HfMoSi (No. 157), W substituting for Mo, sublattice concentration 1/9; vdW-DF; density of states within about 0.4 eV of the Fermi level 0.863 states/eV per atom